Calculated properties

According to PET-OMAD-S (machine-learned potential), a neutral P-on-Ga antisite (P_Ga) in ordered In0.5Ga0.5P0.5Sb0.5 [I212121] (32-atom simulation cell, with respect to the elemental phases) has an energy of formation of 1.6 eV. At the MACE-MPA-0 (machine-learned potential) level, HfTiNbN3 [P3m1] shows an elastic constant C44 of 162.1 GPa, a Poisson's ratio from the Hill-averaged bulk and shear moduli of 0.300, a polycrystalline longitudinal sound velocity of 6.851 km s⁻¹, a speed of sound (shear waves, polycrystal) of 3.664 km s⁻¹ and a Debye temperature ΘD from the average sound velocity of 551.8 K. According to AM05, ordered CsRb2Au3Sb0.5As1.5 [Pm] has an atomic volume of 32 Å3/atom. According to DFT (PBEsol), LaYNb2O8 [I-4] (remark: doubtful: the cell and its end members may not have kept one structure) has an enthalpy of mixing ΔH_mix from the I41/a end members LaNbO4 and YNbO4 of 12.60 meV/atom. At the PET-OMat-S (machine-learned potential) level, SrCaZn2Sn2 [C2/m] shows an atomic volume of 27 Å3/atom. According to BEEF-vdW, a Se-on-S substitution (Se_S) (next to 1 Zn) in Zn2In2S5 [R3m] (substituted fraction x = 1/20) (remark: doubtful: it includes the strain energy of another functional's geometry) has a substitution energy of 0.4 eV. At the DFT (PBEsol) level, a neutral In-on-P antisite (In_P) (next to 1 Al and 3 In) in ordered In0.25Al0.75P0.75As0.25 [R3m] (32-atom simulation cell, with respect to the elemental phases) (remark: doubtful) shows an energy of formation of 2.7 eV. According to HSE06 hybrid DFT, the TaCuZn2(110) surface [P4mm] (thickness t = 7.9 Å) has a calculated bandgap of 0.0 eV. At the r2SCAN meta-GGA level, the TiAl2(010) surface [Pmmn] (thickness t = 9.4 Å) shows an electron work function of 4.0 eV. According to PBEsol+DMFT, a S-on-P substitution (S_P) (4-fold site) in Sr2MnPt7P3 [F222] (substituted fraction x = 1/6) has a long-time d-shell moment in the paramagnet (maximum over sites) of 4.170 Bohr magnetons and a max. d-shell μ_inst of 4.239 Bohr magnetons. According to DFT (PBEsol), ordered Ga0.4Al0.6P0.2As0.8 [R3m] has a lowest zone-center optical phonon frequency (negative if imaginary) of 47.78 cm-1. According to vdW-DF2, an In-on-Ge substitution (In_Ge) in CaNiGe [P4/nmm] (substituted fraction x = 1/8) has a substitution energy of 0.5 eV. According to HSE06 hybrid DFT, Zn substituting for Pt in Rh7Pt [Fm-3m] (1 in 4) has a DOS within ~0.4 eV of EF of 0.908 states/eV per atom. According to r2SCAN meta-GGA, a neutral Pt-on-Si antisite (Pt_Si) in Pt5PbSi [P4/mmm] (28-atom simulation cell, with respect to the elemental phases) has an energy of formation of 4.1 eV. At the r²SCAN+D3(BJ) level, ordered GaSe0.5S0.5 [P2/m] shows a cell parameter a of 6.357 Å, a b-axis lattice constant of 3.680 Å, a lattice parameter c of 8.167 Å, a density of 4.495 g/cm³, an average nearest-neighbor distance ⟨dNN⟩ of 2.363 Å and a cell angle beta (conventional cell) of 104.4 deg. According to r2SCAN meta-GGA, the WNiSi(001) surface [Pnma] (thickness t = 3.5 Å) has an average nearest-neighbor distance ⟨dNN⟩ of 2.342 Å, a geometric slab thickness excluding atomic radii of 2.369 Å and a min. internuclear distance of 2.276 Å. At the PBEsol+D3 level, AuSnSb2 [Cmmm] shows a DOS within ~0.2 eV of EF of 0.464 states/eV per atom and an average band velocity magnitude at EF of 9.176 10⁵ m/s. At the DFT (PBEsol) level, RbCaCl3 [P4/mbm] shows a heat of formation of -2.3 eV atom⁻¹. At the r2SCAN meta-GGA level, a neutral Sc vacancy (next to 3 Ga, 3 Sb and 8 Sc) in Sc10Ga3Sb3 [P-62m] (32-atom cell) shows a DOS within ~0.4 eV of EF of 0.686 states/eV per atom. According to r2SCAN meta-GGA, the HfCoAl(10-10) surface [P-62m] (thickness t = 11.8 Å) has a γ_surf of 2.4 J/m². At the rMS-RPBEl level, In2Ag2Au2BiSb [Amm2] shows a DOS within ~0.4 eV of EF of 0.388 states/eV per atom. According to HISS, the (11-20) surface of Sc2BiS [R-3m] (5.7 Å film) has a DOS within ~0.2 eV of EF of 0.254 states/eV per atom. According to PBEsol+SOC, Fe2Pd8Al [C2/m] has a net magnetization of 0.7 Bohr magnetons per atom. At the r2SCAN meta-GGA level, a W-on-Ti substitution (W_Ti) in Ti2Pt9In [P4/mmm] (substituted fraction x = 1/4) shows a DOS within ~0.4 eV of EF of 0.483 states/eV per atom. According to HSE06 hybrid DFT, the Ti2VC3(100) surface [I4/mmm] (thickness t = 4.5 Å) (remark: doubtful: it includes the strain energy of another functional's geometry) has a γ_surf of 3.9 J/m². At the MACE-MPA-0 (machine-learned potential) level, GaBAl6N4As4 [P1] (remark: doubtful: it relaxed to a cell whose proportions differ from the given one's by over 8%) shows a Hill shear modulus of 39.96 GPa, an E_Hill of 106.8 GPa, a highest zone-center phonon frequency of the computed cell of 617.9 cm-1, an enthalpy of mixing ΔH_mix from the Cm end members GaAl3N2As2 and BAl3N2As2 of 4.840 meV/atom, a Poisson's ratio from the Hill-averaged bulk and shear moduli of 0.336 and an empirical Vickers hardness estimate of 6.034 GPa. At the DFT (PBEsol) level, a neutral Ir-on-Ge antisite in CaIr2SiGe [P4/nmm] (30-atom cell, from the pure elements) shows an energy of formation of 1.2 eV. According to HSE06 hybrid DFT, a (110) thin film of MgTaPt2 (~12 Å thick, outermost Mg replaced by In) has a calculated bandgap of 0.0 eV. According to HSE06 hybrid DFT, a P-on-S substitution (P_S) (3-fold site) in a sheet of Pd3V2S8 (x_P = 3.12%) (remark: doubtful) has an electron affinity χ of 5.4 eV. According to HSE06 hybrid DFT, a neutral Zn vacancy (8-fold site) in Sr2Zn6Sn3 [P31m] (33-atom cell) has a DOS within ~0.4 eV of EF of 0.270 states/eV per atom. At the DFT (PBEsol) level, La2Zn3Al6 [P-62m] shows an elastic constant C33 of 152.8 GPa, an elastic constant C44 of 57.84 GPa, a Poisson's ratio from the Hill-averaged bulk and shear moduli of 0.188, a polycrystalline longitudinal sound velocity of 5.758 km s⁻¹, a speed of sound (shear waves, polycrystal) of 3.570 km s⁻¹ and a Debye temperature ΘD from the average sound velocity of 433.6 K. According to LAK, a Si-on-Sb substitution (Si_Sb) in CsSnSb [P63mc] (substituted fraction x = 1/8) (remark: doubtful: the moment doesn't fit the electron count, so bands are partly filled on this k-mesh) has a net magnetic moment of the simulation cell (spin only) of 0.889 Bohr magnetons and a largest single-site spin moment (m_max) of 0.108 Bohr magnetons.